Crystal; Space group; Method; Electronic density of states near the Fermi level (within about 0.2 eV) [states/eV per atom]; Fermi velocity averaged over the Fermi surface [10⁵ m/s]
tetragonal Pb2GeSn; P-4m2, no. 115; DFT-LDA; 0.194; 7.025